Simulation summary

1. reactant complex of the gas-phase ligand exchange Ru(acac)3 + BH3 → RuH(acac)2 + BH2OC(CH3)(CHC(CH3)(O)), doublet; acac: acetylacetonate: r2SCAN-D4//ωB97X-D3(BJ) (remark: not checked against measurements) enthalpy relative to the separated reactants at 298 K -74.1 kJ/mol